Q: What does r2SCAN+rVV10 give for the reaction F* + H* → HF(g) (recombinative desorption) at facing atoms of two dimer rows (Ge-F and Sn-H) on otherwise hydrogen-terminated Ge(001) 2x1 surface (2.56 nm² simulation cell)?
A: The ZPVE correction to the activation barrier is -0.09 eV.

Q: What does r2SCAN+rVV10 give for the etch step (*O)SiF3 + Cl2(g) → *OCl + SiClF3(g) (Cl2 breaking the last Si-O back bond; once the site has reacted with 2 HF) on F-covered amorphous SiO2 (4.1 F atoms/nm²) (Si site with initial d(Si–F) = 1.56, 1.57, 1.57 Å and d(Si–O) = 1.60 Å, 1.45 nm² supercell) (remark: one patch of a glass that a learned potential made; one site of one small amorphous model; the surface is metastable, as it has a lower form)?
A: The ΔZPE of activation from the adsorbed state is -0.01 eV, the difference in zero-point vibrational energy between the transition state and the separated reactants is 0.01 eV, the zero-point correction to the adsorption energy before reaction is 0.02 eV and the ZPVE correction to ΔE_rxn (separated products relative to separated reactants) is -0.02 eV.